{"compound": "non-crystalline InGaZnO₄ formed by cooling at 270 kelvin per picosecond", "system": "Ga atom (bonded to 4 O; 2.28 Å from the defect) at interstitial H (charge -1; as H on metal; nearest metals Ga at 1.6 Å, Ga at 2.3 Å, In at 2.5 Å, Ga at 3.0 Å and Ga at 3.2 Å)", "method": "HSE06 on r2SCAN geometries", "remark": "such values missed their lab check; a learned potential made the glass; usually not the lowest form at this charge", "quadrupole interaction constant C_Q of the ⁷¹Ga nucleus [MHz]": 24.7}
{"compound": "a-InGaO (In:Ga = 1:2)", "system": "Ga atom (bonded to 4 O; 2.19 Å from the defect) at an O vacancy (charge +2; the missing O was bonded to 1 In and 2 Ga; nearest metals Ga at 1.8 Å, Ga at 2.2 Å, In at 2.7 Å, Ga at 3.5 Å and Ga at 3.5 Å)", "method": "HSE06 on r2SCAN geometries", "remark": "such values missed their lab check; a learned potential made the glass; includes a lasting rearrangement of the glass", "quadrupole interaction constant C_Q of the ⁷¹Ga nucleus [MHz]": 23.2}
{"compound": "a-InGaO (In:Ga = 1:1)", "system": "Ga atom (bonded to 4 O; 3.50 Å from the defect) at an O vacancy (charge +2; the missing O was bonded to 1 In and 2 Ga; nearest metals Ga at 1.9 Å, In at 2.5 Å, Ga at 2.7 Å, In at 3.4 Å and Ga at 3.5 Å)", "method": "r2SCAN meta-GGA", "remark": "such values missed their lab check; a learned potential made the glass; includes a lasting rearrangement of the glass; the sign means little, as η is near 1", "quadrupole interaction constant C_Q of the ⁷¹Ga nucleus [MHz]": -12.0, "quadrupole asymmetry parameter η": 0.99}
{"compound": "amorphous In-Ga oxide (In:Ga = 1:5)", "system": "Ga atom (bonded to 4 O; 2.31 Å from the defect) at an O vacancy holding two H (charge +2; as one H on metal and a hydroxyl; the missing O was bonded to 3 Ga; nearest metals Ga at 2.0 Å, Ga at 2.2 Å, Ga at 2.6 Å, Ga at 3.2 Å and Ga at 3.4 Å)", "method": "LAK on r2SCAN geometries", "remark": "such values missed their lab check; a learned potential made the glass; the sign means little, as η is near 1", "quadrupole interaction constant C_Q of the ⁷¹Ga nucleus [MHz]": -6.4}
{"compound": "a-GaZnO (Ga:Zn = 5:1)", "system": "Ga atom (bonded to 4 O and 1 H; to 4 O without the defect; 1.72 Å from the defect) at interstitial H (charge -1; as H on metal; nearest metals Zn at 1.7 Å, Ga at 1.7 Å, Zn at 3.1 Å, Ga at 3.2 Å and Zn at 3.2 Å)", "method": "r2SCAN meta-GGA", "remark": "such values missed their lab check; a learned potential made the glass; usually not the lowest form at this charge; includes a lasting rearrangement of the glass", "quadrupole interaction constant C_Q of the ⁷¹Ga nucleus [MHz]": -13.1, "quadrupole asymmetry parameter η": 0.36}
{"compound": "Ga₂O₃ (amorphous)", "system": "Ga atom (bonded to 6 O at 1.93 to 2.24 Å), undefected host, quenched structure no. 2", "method": "r2SCAN meta-GGA", "remark": "such values missed their lab check; a learned potential made the glass", "quadrupole interaction constant C_Q of the ⁷¹Ga nucleus [MHz]": -10.2, "quadrupole asymmetry parameter η": 0.70}
{"compound": "amorphous indium gallium zinc oxide with an atomic ratio of In:Ga:Zn = 1:3:6", "system": "Ga atom (bonded to 5 O at 1.89 to 2.05 Å), undefected host, quenched structure no. 1", "method": "HSE06 on r2SCAN geometries", "remark": "such values missed their lab check; a learned potential made the glass", "quadrupole interaction constant C_Q of the ⁷¹Ga nucleus [MHz]": 9.0}
{"compound": "amorphous indium gallium zinc oxide with an atomic ratio of In:Ga:Zn = 1:3:2", "system": "Ga atom (bonded to 4 O; 2.34 Å from the defect) at interstitial H (charge -1; as a hydroxyl; nearest metals Ga at 2.3 Å, Zn at 2.5 Å, Ga at 2.8 Å, Zn at 2.8 Å and Ga at 2.9 Å)", "method": "r2SCAN meta-GGA", "remark": "such values missed their lab check; a learned potential made the glass; metals trap two of the electrons, and in HSE06 such forms are almost never as stable as charge +1", "quadrupole interaction constant C_Q of the ⁷¹Ga nucleus [MHz]": 20.0, "quadrupole asymmetry parameter η": 0.46}
{"compound": "amorphous indium gallium zinc oxide with an atomic ratio of In:Ga:Zn = 2:1:1", "system": "Ga atom (bonded to 5 O at 1.85 to 1.97 Å), undefected host, quenched structure no. 1", "method": "HSE06 on r2SCAN geometries", "remark": "such values missed their lab check; a learned potential made the glass", "quadrupole interaction constant C_Q of the ⁷¹Ga nucleus [MHz]": 7.5}
{"compound": "amorphous indium gallium zinc oxide with an atomic ratio of In:Ga:Zn = 1:1:2", "system": "Ga atom (bonded to 6 O; 3.80 Å from the defect) at interstitial H (charge +1; as a hydroxyl; nearest metals Zn at 2.2 Å, Zn at 2.5 Å, In at 2.6 Å, In at 2.8 Å and In at 2.8 Å)", "method": "HSE06 on r2SCAN geometries", "remark": "such values missed their lab check; a learned potential made the glass", "quadrupole interaction constant C_Q of the ⁷¹Ga nucleus [MHz]": -12.5}
{"compound": "amorphous indium gallium zinc oxide with an atomic ratio of In:Ga:Zn = 1:1:4", "system": "Ga atom (bonded to 4 O; 3.20 Å from the defect) at interstitial H (charge -1; as H on metal; nearest metals Zn at 1.7 Å, In at 1.8 Å, Zn at 2.6 Å, Ga at 3.2 Å and Zn at 3.2 Å)", "method": "r2SCAN meta-GGA", "remark": "such values missed their lab check; a learned potential made the glass; usually not the lowest form at this charge", "quadrupole interaction constant C_Q of the ⁷¹Ga nucleus [MHz]": -11.7, "quadrupole asymmetry parameter η": 0.77}
{"compound": "amorphous indium gallium zinc oxide with an atomic ratio of In:Ga:Zn = 2:2:1", "system": "Ga atom (bonded to 4 O at 1.81 to 1.90 Å), undefected host, quenched structure no. 2", "method": "LAK on r2SCAN geometries", "remark": "such values missed their lab check; a learned potential made the glass", "quadrupole interaction constant C_Q of the ⁷¹Ga nucleus [MHz]": 21.1}
{"compound": "amorphous In-Ga-Zn oxide (In:Ga:Zn = 4:2:3)", "system": "Ga atom (bonded to 4 O at 1.79 to 1.89 Å), defect-free, quenched sample 1", "method": "r2SCAN with semicore states", "remark": "such values missed their lab check; a learned potential made the glass", "quadrupole interaction constant C_Q of the ⁷¹Ga nucleus [MHz]": 17.0}